First-principles data

formula  space group  functional  result
Rb2KCdCl5  Immm  r²SCAN+rVV10 shifted to the HSE06 gap  long-wavelength refractive index 1.62; high-frequency dielectric constant 2.63; refractive index at 589 nm 1.64; zero-frequency electronic birefringence Δn(0) 0.015; birefringence at a wavelength of 589 nm 0.016; constringence 41
Sr2FeGaO5  Cmc21  r²SCAN+U shifted to the HSE06 gap  long-wavelength refractive index 1.95; high-frequency dielectric constant 3.78; refractive index at 589 nm 2.00; zero-frequency electronic birefringence Δn(0) 0.087; birefringence at a wavelength of 589 nm 0.105; constringence 24
Eu3WO6(BO3)  P63  r²SCAN shifted to the HSE06 gap  long-wavelength refractive index 2.06; high-frequency dielectric constant 4.23; refractive index at 589 nm 2.13; zero-frequency electronic birefringence Δn(0) 0.024; birefringence at a wavelength of 589 nm 0.018; constringence 17
ErZnAsO  P4/nmm  r²SCAN shifted to the HSE06 gap  long-wavelength refractive index 3.04; high-frequency dielectric constant 9.21; refractive index at 589 nm 3.42; zero-frequency electronic birefringence Δn(0) 0.167; birefringence at a wavelength of 589 nm 0.339; lowest photon energy with direct absorption coefficient α_dir ≥ 1 μm⁻¹ 2.37 eV
Na3FeSe3  P21/c  r²SCAN shifted to the HSE06 gap  long-wavelength refractive index 2.24; high-frequency dielectric constant 5.01; refractive index at 589 nm 2.56; zero-frequency electronic birefringence Δn(0) 0.071; birefringence at a wavelength of 589 nm 0.124; lowest photon energy with direct absorption coefficient α_dir ≥ 1 μm⁻¹ 2.38 eV
Cs2KNpO5  Immm  r²SCAN shifted to the HSE06 gap + spin-orbit coupling  long-wavelength refractive index 1.86; high-frequency dielectric constant 3.47; refractive index at 589 nm 1.92; zero-frequency electronic birefringence Δn(0) 0.033; birefringence at a wavelength of 589 nm 0.034; lowest photon energy with direct absorption coefficient α_dir ≥ 1 μm⁻¹ 2.84 eV
ordered Cs0.6Li0.4I  Imm2  r²SCAN+rVV10 shifted to the HSE06 gap  long-wavelength refractive index 1.84; high-frequency dielectric constant 3.38; refractive index at 589 nm 1.88; zero-frequency electronic birefringence Δn(0) 0.006; birefringence at a wavelength of 589 nm 0.008; constringence 26
Rb2Pb(CO3)2  R-3m  r²SCAN shifted to the HSE06 gap + spin-orbit coupling  long-wavelength refractive index 1.74; high-frequency dielectric constant 3.01; refractive index at 589 nm 1.77; zero-frequency electronic birefringence Δn(0) 0.157; birefringence at a wavelength of 589 nm 0.175; constringence 30
(C6H8N4)I2  C2/m  r²SCAN+rVV10 shifted to the HSE06 gap  long-wavelength refractive index 1.88; high-frequency dielectric constant 3.54; refractive index at 589 nm 1.94; zero-frequency electronic birefringence Δn(0) 0.276; birefringence at a wavelength of 589 nm 0.310; constringence 22
BaS2  C2/c  r²SCAN+rVV10 shifted to the HSE06 gap  long-wavelength refractive index 2.17; high-frequency dielectric constant 4.71; refractive index at 589 nm 2.28; zero-frequency electronic birefringence Δn(0) 0.341; birefringence at a wavelength of 589 nm 0.418; lowest photon energy with direct absorption coefficient α_dir ≥ 1 μm⁻¹ 2.93 eV
GaAlS3  Cmc21  r²SCAN+rVV10 shifted to the HSE06 gap  long-wavelength refractive index 2.39; high-frequency dielectric constant 5.73; refractive index at 589 nm 2.49; zero-frequency electronic birefringence Δn(0) 0.178; birefringence at a wavelength of 589 nm 0.204; constringence 21
BaVO3  P1  r²SCAN+U shifted to the HSE06 gap  long-wavelength refractive index 2.49; high-frequency dielectric constant 6.22; refractive index at 589 nm 2.58; zero-frequency electronic birefringence Δn(0) 0.234; birefringence at a wavelength of 589 nm 0.663; lowest photon energy with direct absorption coefficient α_dir ≥ 1 μm⁻¹ 1.76 eV
CsBaAs3  C2/m  r²SCAN+rVV10 shifted to the HSE06 gap  long-wavelength refractive index 2.77; high-frequency dielectric constant 7.67; refractive index at 589 nm 2.99; zero-frequency electronic birefringence Δn(0) 0.355; birefringence at a wavelength of 589 nm 0.579; lowest photon energy with direct absorption coefficient α_dir ≥ 1 μm⁻¹ 1.22 eV
Ba2In2O5  Pmm2  r²SCAN shifted to the HSE06 gap  long-wavelength refractive index 2.05; high-frequency dielectric constant 4.22; refractive index at 589 nm 2.17; zero-frequency electronic birefringence Δn(0) 0.040; birefringence at a wavelength of 589 nm 0.066; lowest photon energy with direct absorption coefficient α_dir ≥ 1 μm⁻¹ 2.55 eV
CaTi2O4  Cmcm  r²SCAN+U shifted to the HSE06 gap  long-wavelength refractive index 2.15; high-frequency dielectric constant 4.63; refractive index at 589 nm 2.26; zero-frequency electronic birefringence Δn(0) 0.018; birefringence at a wavelength of 589 nm 0.048; lowest photon energy with direct absorption coefficient α_dir ≥ 1 μm⁻¹ 2.26 eV
K2OsCOBr5  Pnma  r²SCAN+rVV10 shifted to the HSE06 gap  long-wavelength refractive index 1.97; high-frequency dielectric constant 3.87; refractive index at 589 nm 2.35; zero-frequency electronic birefringence Δn(0) 0.065; birefringence at a wavelength of 589 nm 0.152; lowest photon energy with direct absorption coefficient α_dir ≥ 1 μm⁻¹ 2.06 eV